DFT results

Task: estimate the r²SCAN result for TaIrCu₄ (F4̄3m).
Answer: E_form -0.17 eV per atom

Task: estimate the EV93 result for K₂NaAu₃C₆ (C2/m).
Answer: hole effective mass (harmonic mean over directions) 0.807 mₑ

Task: estimate the rSCAN result for Cs₂BaMnBr₆ (P3̄m1).
Answer: net magnetic moment μ 0.50 Bohr magnetons per atom

Q: What does r²SCAN give for KNaIn₂IBr₃ (Pm)?
A: The hole effective mass (harmonic mean over directions) is 0.972 mₑ, the highest Γ-point phonon frequency of the simulation cell is 144.8 cm-1 and the mixing enthalpy with respect to P2/m KNaIn₂I₄ and P2/m KNaIn₂Br₄ is 0.935 meV per atom.

Q: What does HSE give for gallium antimonide (R3̄m) (remark: doubtful)?
A: The calculated bandgap energy is 0.50 eV.
Experimentally, GaSb (cubic, F-43m) has a band gap of 0.72 eV (300 K).

Q: What does r²SCAN give for Ca₂Cu₂SbAs (P6̄m2)?
A: The DOS near E_F (about ±0.2 eV) is 0.132 states/eV per atom.

Task: estimate the r²SCAN result for wurtzite zinc telluride (P6₃mc) (+2.4% shear deformation between [112̄0] and [0001]).
Answer: ⟨d_NN⟩ 2.640 Å, shortest Zn nearest-neighbour distance 2.640 Å and maximum distance from Zn to its first-shell neighbors 2.653 Å

Q: What does rSCAN give for Cd₄SSeTe₂ (P3m1)?
A: The calculated bandgap energy is 0.52 eV.

Task: estimate the GGA-PBEsol result for Na₃Ag₂AuC₆ (C2/m).
Answer: m_e* 0.31 mₑ

Q: What does GGA-PBEsol give for chalcopyrite copper indium sulfide?
A: The bulk modulus B_0 is 76 GPa.
As measured, it has a bulk modulus of 71.1 GPa (chalcopyrite).

Q: What does GGA-PBEsol give for RbF₂ (I4/mmm)?
A: The wavenumber of the lowest-lying optical phonon at the Brillouin zone centre (negative if imaginary) is 90.23 cm-1.

Task: estimate the GGA-PBEsol result for YCu₄Ga₂ (I4/mmm).
Answer: wavenumber of the lowest-lying optical phonon at the Brillouin zone centre (negative if imaginary) 91.23 cm-1, 300 K lattice-scattering resistivity in the basal plane 16.70 μΩ-cm, phonon resistivity ρ_ph parallel to c at T = 300 K 16.36 μΩ-cm, dimensionless electron–phonon coupling λ_el-ph 0.335 and mean free path of electrons at 300 K 8.892 nm